{"compound": "surface reaction CH₃C(C)OH_ads → CH₃C(C)O_ads + H_ads on single-crystal Ir(111)", "method": "optB88-vdW//rev-vdW-DF2", "remark": "the same calculation in rev-vdW-DF2 missed its lab check", "activation energy from the adsorbed reactant [eV]": 0.44}
{"compound": "surface reaction CH₃CO_ads → CH₃C_ads + O_ads on single-crystal Co(0001)", "method": "rev-vdW-DF2", "remark": "this method missed its lab check", "activation energy from the adsorbed reactant [eV]": 0.64}
{"compound": "Mo(NH)(CO)* → MoN(CO)* + H* on the Mo/N-terminated β-Mo₂N(001) surface", "method": "RPBE//rev-vdW-DF2", "activation energy from the adsorbed reactant [eV]": 1.32}
{"compound": "dissociation of adsorbed acac into adsorbed CH₃C(O)CHC(CH₂)O and H on Mo(321)", "system": "acac: acetylacetonate", "method": "r2SCAN+rVV10//rev-vdW-DF2", "remark": "the same calculation in rev-vdW-DF2 missed its lab check", "activation energy from the adsorbed reactant [eV]": 0.36}
{"compound": "surface reaction C₂H₅_ads → CH₃CH_ads + H_ads on single-crystal Pt(111)", "method": "rev-vdW-DF2", "remark": "this method missed its lab check", "activation energy from the adsorbed reactant [eV]": 0.71}
{"compound": "elementary step CHC* → C2* + H* on the Si-terminated (011) surface of PtSi (axes b < a < c)", "method": "RPBE//rev-vdW-DF2", "activation energy from the adsorbed reactant [eV]": 2.19}
{"compound": "dissociation of adsorbed SiCl₃CH₃ into adsorbed CH₃ and SiCl₃ on the Si-terminated (112) surface of tetragonal WSi₂", "method": "r2SCAN+rVV10//rev-vdW-DF2", "remark": "the same calculation in rev-vdW-DF2 missed its lab check; only an estimate, as no saddle converged", "activation energy from the adsorbed reactant [eV]": 2.18, "transition-state energy referenced to the vapor-phase reactant [eV]": 1.72}
{"compound": "the reaction Ta(NH2)I* → Ta(HI)(NH)* on N-terminated ε-TaN(10-11)", "method": "optB88-vdW//rev-vdW-DF2", "remark": "the same calculation in rev-vdW-DF2 missed its lab check", "activation energy from the adsorbed reactant [eV]": 2.44}
{"compound": "the reaction Co(EtCp)2* → Co(cyclo[C(CHCH3)CHCHCHCH])(EtCp)* + H* on Si-terminated CoSi2(111)", "method": "RPBE//rev-vdW-DF2", "remark": "the barrier may be too low, as DFT didn't follow the whole path", "activation energy from the adsorbed reactant [eV]": 1.59, "transition-state energy referenced to the vapor-phase reactant [eV]": 1.03}
{"compound": "the reaction CH3CO* → CH3* + CO* on W(110)", "method": "rev-vdW-DF2", "remark": "this method missed its lab check", "activation energy from the adsorbed reactant [eV]": 1.49}
{"compound": "reaction Ni(acac)2* → Ni(acac)* + acac* on Al/Ni-terminated NiAl(110) precovered with 1.8 acac per nm²", "system": "1.64 nm² cell, acac: acetylacetonate", "method": "optB88-vdW//rev-vdW-DF2", "remark": "the same calculation in rev-vdW-DF2 missed its lab check on clean surfaces' barriers; DFT didn't follow the whole path", "activation energy from the adsorbed reactant [eV]": 0.48, "transition-state energy referenced to the vapor-phase reactant [eV]": -1.57}
{"compound": "the reaction cyclo[CH(CH(CH3)2)CH2CH2CH(CH3)CH2CH2]* → cyclo[C(CH(CH3)2)CH2CH2CH(CH3)CH2CH2]* + H* on Ru(0001)", "method": "RPBE//rev-vdW-DF2", "remark": "the reactant is unbound in this method, so this means little", "activation energy from the adsorbed reactant [eV]": 1.45}
{"compound": "H atom transfer from adsorbed CH₃CCH₂ to the Al-terminated θ-CuAl₂(001) surface, leaving CH₂CCH₂*", "method": "RPBE//rev-vdW-DF2", "activation energy from the adsorbed reactant [eV]": 1.57}
{"compound": "the reaction CH3NC(CH3)(O)NCH3* → Me-amd* + O* on Cu(111)", "system": "Me-amd: N,N'-dimethylacetamidinate", "method": "optB88-vdW//rev-vdW-DF2", "remark": "the same calculation in rev-vdW-DF2 missed its lab check", "activation energy from the adsorbed reactant [eV]": 0.19}
{"compound": "decomposition of chemisorbed or physisorbed CH₂N to surface-bound HCN and H on Ni/Si-terminated NiSi(111)", "method": "rev-vdW-DF2", "remark": "this method missed its lab check", "activation energy from the adsorbed reactant [eV]": 1.41}
{"compound": "surface reaction CCHCHCHCHC(a) → CCHCHCHCC(a) + H(a) on the Si termination of TiSi(210) (unit cell axes b < c < a)", "method": "RPBE//rev-vdW-DF2", "activation energy from the adsorbed reactant [eV]": 1.41}
{"compound": "the reaction SiHF3* → SiF3* + H* on Si-terminated Mo3Si(110)", "method": "rev-vdW-DF2", "remark": "this method missed its lab check", "activation energy from the adsorbed reactant [eV]": 0.01, "transition-state energy referenced to the vapor-phase reactant [eV]": -0.77}
{"compound": "reaction Ru(C6H6)(chd)* → Ru(C6H6)* + chd* on Ru/Si-terminated CsCl-type RuSi(110)", "system": "chd: 1,3-cyclohexadiene", "method": "optB88-vdW//rev-vdW-DF2", "remark": "the same calculation in rev-vdW-DF2 missed its lab check; only an estimate, as no saddle converged", "activation energy from the adsorbed reactant [eV]": 2.91, "transition-state energy referenced to the vapor-phase reactant [eV]": 2.00}
{"compound": "the reaction CHC* → CH* + C* on Ni-terminated δ-Ni2Si(100) (axes b < a < c)", "method": "optB88-vdW//rev-vdW-DF2", "remark": "the same calculation in rev-vdW-DF2 missed its lab check", "activation energy from the adsorbed reactant [eV]": 2.02}
{"compound": "*AlHCl₂ → *AlCl₂ + *H on Al₃Ta(110) (Al-terminated)", "method": "rev-vdW-DF2", "remark": "this method missed its lab check; the top lies below the separated reactants or products", "activation energy from the adsorbed reactant [eV]": 0.54, "transition-state energy referenced to the vapor-phase reactant [eV]": -1.64}
{"compound": "elementary step *SiCl₂N(C(CH₃)(NCH₃))(CH₃) → *SiClN(C(CH₃)(NCH₃))(CH₃) + *Cl over NiSi₂(111) (Si-terminated)", "method": "RPBE//rev-vdW-DF2", "activation energy from the adsorbed reactant [eV]": 0.49}
{"compound": "CH₃N(CH)CHCHNCH₃(ads) → CH₃NCHCH(ads) + CH₃NCH(ads) on mixed-terminated (Co/Si) CoSi(100)", "method": "optB88-vdW//rev-vdW-DF2", "remark": "the same calculation in rev-vdW-DF2 missed its lab check", "activation energy from the adsorbed reactant [eV]": 1.18}
{"compound": "reaction Rh(acac)(CO)2* → Rh(acac)(CO)* + CO* on Al/Rh-terminated RhAl(110)", "system": "acac: acetylacetonate", "method": "RPBE//rev-vdW-DF2", "activation energy from the adsorbed reactant [eV]": 0.13, "transition-state energy referenced to the vapor-phase reactant [eV]": -0.23}
{"compound": "reaction Ti(NH2)CpCl* → TiCp(NH)Cl* + H* on N/Ti-terminated TiN(100)", "method": "optB88-vdW//rev-vdW-DF2", "remark": "the same calculation in rev-vdW-DF2 missed its lab check", "activation energy from the adsorbed reactant [eV]": 1.09}